Computed values

formula	space group	system	method	result	experimental value
tetragonal AsNa3Se4	#114	+0.75% (001) biaxial strain	PET-OMat-S (machine-learned potential)	volume 26.1 Å³/atom	-
wurtzite GaSb	-	+0.5% (0001) biaxial strain	DFT (r2SCAN)	energy relative to the unstrained cell 0.423 meV/atom; mean in-plane stress, positive in tension 0.649 GPa	-
inverse spinel O4SnZn2	#74	-	GLLB-SC	mean electron mass 0.27 m_e	O4SnZn2 (Fd-3m): electron mass = 0.23 m_e
trigonal Bi2Pt	#157	-1.2% (0001) biaxial strain	DFT-PBE	density of states within about 0.2 eV of the Fermi level 0.415 states/eV per atom; mean in-plane stress, positive in tension -1.223 GPa	-